HSE06 gives interstitial C in diamond-cubic Ge in Fd-3m (at the measured lattice, charge +1, spin 1/2, about C2v symmetry, nucleus: Ge with 4 Ge at 2.44 to 2.45 Å, 7.31 Å from the atom with the most spin, mean of 4 alike) a N↑ − N↓ in the atom's Voronoi cell of 0.004 electrons and an atomic p spin population ρp (PAW sphere) of 0.002 electrons.
DD-PBE0 on HSE06 geometries gives In on Si's site next to interstitial Co in diamond cubic Si in Fd-3m (charge 0, spin 1, about C3v symmetry, nucleus: In with 4 Si at 2.47 to 2.59 Å and 1 Co at 2.57 Å, part of the defect, 2.57 Å from the atom with the most spin) a N↑ − N↓ in the atom's Voronoi cell of 0.071 electrons.
r2SCAN on HSE06 geometries predicts that the C_O-La_Hf associate in ferroelectric orthorhombic hafnium(IV) oxide (charge 0, spin 1/2, on the O site with 4 Hf at a mean 2.18 Å, about C1 symmetry, nucleus: La with 7 O at 2.28 to 2.77 Å and 1 C at 2.58 Å, part of the defect, 2.58 Å from the atom with the most spin) (remark: the electron may be partly the host's own) has a N↑ − N↓ in the atom's Voronoi cell of 0.016 electrons.
DD-PBE0 on HSE06 geometries gives Pd_Si in 4H-carborundum in No. 186 (4H polytype, charge 0, spin 1, on the hexagonal site of Si, about Cs symmetry, nucleus: Pd with 4 C at 2.03 to 2.10 Å, part of the defect and with the most spin) (remark: the ground state is unsure) a N↑ − N↓ in the atom's Voronoi cell of 0.584 electrons.
DD-PBE0 on HSE06 geometries predicts that Ge_P in gallium monophosphide (charge 0, spin 1/2, about C1 symmetry, nucleus: Ga with 3 P at 2.34 to 2.36 Å and 1 Ge at 2.52 Å, 2.52 Å from the atom with the most spin) (remark: sensitive to the k-mesh) has a N↑ − N↓ in the atom's Voronoi cell of 0.111 electrons.
DD-PBE0 on HSE06 geometries predicts that the Hf_La-V_O associate in hexagonal lanthanum sesquioxide in No. 164 (charge -2, spin 3/2, on the O site with 4 La at a mean 2.39 Å, about C3v symmetry, nucleus: La with 7 O at 2.39 to 2.79 Å, 3.87 Å from the atom with the most spin, mean of 3 alike) (remark: the ground state is unsure) has a N↑ − N↓ in the atom's Voronoi cell of 0.033 electrons.
r2SCAN on HSE06 geometries predicts that Tc_Al in aluminium nitride (charge -2, spin 2, about Cs symmetry, nucleus: Tc with 4 N at 2.13 to 2.28 Å, part of the defect and with the most spin) has a N↑ − N↓ in the atom's Voronoi cell of 2.863 electrons.
DD-PBE0 on HSE06 geometries predicts that the La_Zr-Hᵢ associate in ordered Hf₀.₅Zr₀.₅O₂ in No. 7 (polar orthorhombic phase, Hf and Zr in alternate (001) planes, charge -1, spin 1/2, about C1 symmetry, nucleus: Zr with 7 O at 2.12 to 2.38 Å and 1 H at 2.43 Å, with the most spin) (remark: this charge is never the stable one) has a N↑ − N↓ in the atom's Voronoi cell of 0.429 electrons.
DD-PBE0 on HSE06 geometries gives Mn_Ga in gallium monoarsenide (charge 0, spin 2, about C3v symmetry, nucleus: Ga with 4 As at 2.43 to 2.46 Å, 4.04 Å from the atom with the most spin, mean of 6 alike) a N↑ − N↓ in the atom's Voronoi cell of 0.014 electrons.
HSE06 predicts that Se_Si in zinc-blende Si₀.₅Ge₀.₅ (an ordered alloy, charge +1, spin 1/2, about Td symmetry, nucleus: Ge with 4 Si at 2.40 Å, 3.78 Å from the atom with the most spin, mean of 12 alike) has a N↑ − N↓ in the atom's Voronoi cell of 0.009 electrons, a net s-electron spin within the atom's projector augmented-wave sphere of 0.002 electrons, an atomic p spin population ρp (PAW sphere) of 0.002 electrons and an integrated d spin density inside the atomic PAW sphere of 0.001 electrons.
r2SCAN on HSE06 geometries predicts that Tc on Ti's site in tetragonal SrTiO3 in I4/mcm (charge +1, spin 1, about C1 symmetry, nucleus: Tc with 6 O at 1.89 to 2.01 Å, part of the defect and with the most spin) (remark: some of the distortion may be the host's own) has a N↑ − N↓ in the atom's Voronoi cell of 1.376 electrons.
PBEsol on HSE06 geometries gives the Cl_O-Nb_Zr associate in monoclinic zirconium(IV) oxide in No. 14 (charge +1, spin 1/2, on the O site with 3 Zr at a mean 2.09 Å, about C1 symmetry, nucleus: Zr with 7 O at 2.05 to 2.26 Å, 3.48 Å from the atom with the most spin) a N↑ − N↓ in the atom's Voronoi cell of 0.010 electrons.
DD-PBE0 on HSE06 geometries predicts that Cu_Mg in magnesium monoxide (charge 0, spin 1/2, about D4h symmetry, nucleus: Cu with 6 O at 2.03 to 2.16 Å, part of the defect and with the most spin) has a N↑ − N↓ in the atom's Voronoi cell of 0.807 electrons.
HSE06 predicts that the S_P-V_In associate in indium monophosphide (charge 0, spin 1, about Cs symmetry, nucleus: P with 3 In at 2.55 to 2.56 Å, with the most spin, mean of 2 alike) (remark: the ground state is unsure) has a N↑ − N↓ in the atom's Voronoi cell of 0.769 electrons, a net s-electron spin within the atom's projector augmented-wave sphere of 0.019 electrons, an atomic p spin population ρp (PAW sphere) of 0.378 electrons and an integrated d spin density inside the atomic PAW sphere of -0.001 electrons.
HSE06 gives Nb_Si in beta-trisilicon tetranitride (charge 0, spin 1/2, about Cs symmetry, nucleus: Nb with 5 N at 1.94 to 2.76 Å, part of the defect and with the most spin) a N↑ − N↓ in the atom's Voronoi cell of 0.716 electrons, a net s-electron spin within the atom's projector augmented-wave sphere of 0.006 electrons, an atomic p spin population ρp (PAW sphere) of 0.006 electrons and an integrated d spin density inside the atomic PAW sphere of 0.686 electrons.
r2SCAN on HSE06 geometries predicts that the C_O-F_O associate in bixbyite diindium trioxide in No. 206 (charge 0, spin 1/2, about C1 symmetry, nucleus: F with 2 In at 2.16 to 2.19 Å, part of the defect, 3.0 Å from the atom with the most spin) (remark: this charge is never the stable one) has a N↑ − N↓ in the atom's Voronoi cell of 0.005 electrons.